## Ru5Pt (P-6m2)
DFT-PBEsol results
DOS within ~0.2 eV of EF: 0.902 states/eV per atom

## NaYIr5Cu5 (Cmm2), constrained to the NaYIr5Au5 lattice
DFT-r2SCAN results
DOS within ~0.4 eV of EF: 0.708 states/eV per atom

## Pb4SOSeTe (Pm)
rVV10 results
volumetric mass density: 7.498 g/cm³
avg. NN distance rNN: 2.681 Å
a-axis lattice constant: 4.429 Å
b lattice parameter: 4.297 Å
unit-cell parameter c: 12.69 Å
conventional unit-cell parameter β: 96.29 °

## InGaAl2Se6 (R3)
MACE-MPA-0+D3(BJ) (machine-learned potential) results
remark: without LO-TO splitting
highest phonon wavenumber at q = 0 (without LO–TO splitting): 275 cm⁻¹

## zinc silicon nitride (ZnSiN2) (P3m1)
SevenNet-l3i5 (machine-learned potential) results
bulk modulus B: 180 GPa

## SnSiS2Se2 (P2/m)
PBE+D3(BJ) results
lowest optical phonon frequency at Γ (imaginary shown as negative): 94.60 cm⁻¹

## Pt2Ni2GeSi3 (Pm), -2% (010) biaxial strain
DFT-PBE results
calculated Eg: 0.00 eV

## Cs2CuBiCl6 (P4/mmm)
PET-MAD-S 1.6 (machine-learned potential) results
lowest optical phonon frequency at Γ (imaginary shown as negative): -104.0 cm⁻¹